At the DFT (PBEsol) level, TlHBr (Immm) shows a hole mass (harmonic mean over directions) of 0.529 m_e.

At the DFT (r2SCAN) level, tetragonal GaIn4NAs4 (I-4, No. 82) shows a lattice constant a of 9.127 Å, a lattice constant c of 5.810 Å, a density of 5.783 g/cm³ and a mean distance to the nearest neighbour of 2.322 Å.

At the evGW0@PBEsol level, monoclinic AlGaSe3 (Cc, No. 9) (in the GaAlS3 lattice) shows a computed band gap of 2.39 eV.

At the PET-OMAD-S (machine-learned potential) level, Ag2HgSnSe2Te2 (Fmm2) shows a lowest optical phonon at the zone centre (negative if imaginary) of 19.54 cm⁻¹, a mean lattice thermal conductivity at 300 K of 0.497 W/(m K) and a mean lattice thermal conductivity at 300 K with a single isotope of each element of 0.497 W/(m K).

According to PBEsol0+SOC, monoclinic ordered Li2ZrSe1.5S1.5 (Cm, No. 8) has a computed band gap of 2.39 eV.

According to HISS, cubic AgPd4Sr (F-43m, No. 216) has a density of states within about 0.4 eV of the Fermi level of 0.418 states/eV per atom.

At the PET-OMAD-S+D3(BJ) (machine-learned potential) level, tetragonal ZnLiAsO4 (I-4, No. 82) shows a shear modulus (Hill average) of 19.41 GPa, a Young's modulus (Hill average) of 52.49 GPa, an elastic constant C11 of 74.28 GPa, an elastic constant C12 of 42.01 GPa, an elastic constant C13 of 57.84 GPa and an elastic constant C33 of 77.53 GPa.

According to DFT (PBEsol), K2TlInCl8 (I-4) has an energy of formation of -1.33 eV/atom.